DFT results

Crystal, Symmetry, Case, Functional, Remark, Result
hexagonal Ag9InSn2, P-6m2, -, WC, -, density of states within about 0.4 eV of the Fermi energy 0.315 states/eV per atom
Mg5Au3, Cmmm, -, PBEsol, -, density of states within about 0.2 eV of the Fermi energy 0.289 states/eV per atom
rhombohedral KBiF6 (potassium hexafluorobismuthate), R-3, -, N12, -, CBM effective mass 1.31 mₑ
C3H7PO2, P-1, -, HSE06+D3, -, calculated bandgap 5.70 eV
orthorhombic Ta3W3Cr2, Immm, -, r2SCAN, -, density of states within about 0.2 eV of the Fermi energy 0.535 states/eV per atom
tetragonal V5CoSi2, P-4m2, uniaxial strain ∥ [110]: +2.4%, PBEsol, -, volume 12.3 Å^3/atom
In2Ga3P4Sb, Cm, -, HSE06, doubtful: it includes the strain energy of another functional's geometry, formation energy from the elements -0.35 eV atom⁻¹
tetragonal La6Sn3O2, I4/mmm, "+2.4% biaxial strain in (001), no Poisson relaxation", MACE-MPA-0 (machine-learned potential), -, "E(ε) − E(0) 11.94 meV atom⁻¹; average in-plane normal stress (+ tensile, − compressive) 2.594 GPa"
trigonal Zr4SnS7Se3, P3m1, -, r²SCAN+D3(BJ), -, hole eff. mass (directional harmonic avg.) 0.349 mₑ
tetragonal Sr2Ti2Sb2OF2, I4/mmm, "+2.25% biaxial strain in (001), no Poisson relaxation", PET-OMat-S (machine-learned potential), without LO-TO splitting, maximum zone-center phonon frequency (no LO-TO splitting) 387 cm⁻¹
Ni3B, I-42m, on the lattice of Fe3B, r2SCAN, -, density of states within about 0.4 eV of the Fermi energy 0.899 states/eV per atom
monoclinic HfPt3Si4, Pm, -, HSE06, -, calculated bandgap 0.00 eV
monoclinic Mg2V3O8, C2/m, -, HSE06, doubtful: it includes the strain energy of another functional's geometry, formation energy from the elements -2.68 eV atom⁻¹
TiOCl, Pmmn, -0.75% uniaxial strain along [010], rev-vdW-DF2, -, E(ε) − E(0) 0.971 meV atom⁻¹; tension-positive uniaxial stress -2.036 GPa
monoclinic Pd6CoNi2Sn3, C2/m, -, PBEsol, -, volume 14.7 Å^3/atom
tetragonal Zr3Ru2Pt, P4/mmm, (001) plane strained biaxially by +1%, r2SCAN, -, strain component in the direction normal to (001) -1.367 %